At the rev-vdW-DF2 level, GeSn3S5Te3 (P3m1) (on the lattice of ZrSn3S5Te3) shows a D(E) averaged from about 0.4 eV below to about 0.4 eV above E_F of 0.422 states/eV per atom.